Calculated properties

According to RPA@r2SCAN, ZrNiCu in I4mm has a formation energy of -0.3 eV per atom. According to r2SCAN+SOC, MgZnSn in F-43m has a formation energy of -0.1 eV per atom.